Ca2FeOsO6 (Pna2_1, orthorhombic) was studied in r2SCAN+U with independent particles and r2SCAN+U's gap, where its polarization-dependent absorption edge shift equals 0.22 eV, its high-frequency dielectric constant ε∞ in the independent-particle approximation equals 7.00, its optical absorption coefficient α at 589 nm equals 20.84 per μm and its photovoltaic efficiency limit for an absorber thickness of 50 nm equals 20.0 %.
Within HSE06, BaLaY3Si3O13 (P6_3, hexagonal) is found to have a calculated minimum direct band gap of 6.06 eV and a bandgap calculated with spin–orbit coupling (SOC) of 6.07 eV.
Measurements on BeO (bromellite, P63mc) find a thermal conductivity of 370 W/(m K) (in the basal plane). BeO (beryllium oxide) (P6_3mc, hexagonal) (temperature: 300, grain: 20) was studied in r²SCAN, where its r2SCAN-BTE phonon thermal conductivity at 300 K, maximised over all directions equals 340.43 W m⁻¹ K⁻¹, its direction-averaged phonon thermal conductivity of the isotopically pure crystal at 300 K from the Boltzmann transport equation with r2SCAN equals 318.98 W m⁻¹ K⁻¹, its 4-phonon to total scattering rate ratio for heat-carrying modes (phonon BTE, r2SCAN, 300 K) equals 4.6 %, its phonon mean-free-path at a normalised accumulated thermal conductivity of 0.5 at 300 K (Peierls–Boltzmann equation, r²SCAN) equals 95.4 nm, its BTE-calculated LTC along the a axis at 300 K using r2SCAN equals 340.43 W m⁻¹ K⁻¹ and its r2SCAN lattice thermal conductivity κL in the b direction at 300 K from the phonon Boltzmann equation equals 340.43 W m⁻¹ K⁻¹.
Within r2SCAN+rVV10, Bi2GaAsTe6 (P3m1, trigonal) is found to have a ρ_calc of 6.76 g/cm3, a signed distance to the hull of all other phases (positive above) of 51 meV/atom and an E_coh per atom of 2.81 eV atom⁻¹.